pristine Rh(111), surface Rh atom (bonded to 9 Rh, and to Se of the adsorbate; 0.1 Å above the adsorbate-free surface's top heavy atom) beside intact adsorbed H2Se, coverage = 1.01/nm2 by r2SCAN+rVV10 (remark: at best metastable, as a reacted form is lower) => length of the shortest rhodium–rhodium bond 2.70 angstrom, longest Rh-Rh bond distance 2.73 angstrom, d(Rh–Se_ads) 2.40 angstrom